Task: estimate the HSE06 result for monoclinic La10N2O4Se7S in Cm, monoclinic (remark: doubtful: it includes the strain energy of another functional's geometry).
Answer: energy relative to the composition-weighted average of La5NO2S4 and La5NO2Se4 in their C2/m forms -5.145 meV atom⁻¹